DFT results

r2SCAN gives Ag on Zn's site next to Na on Zn's site in wurtzite ZnO (space group P63mc) (charge 0, Cs symmetry) a mean distance from Na to 4 O neighbours (for the defect's Na) of 2.192 Å and a net spin moment of 2 μB.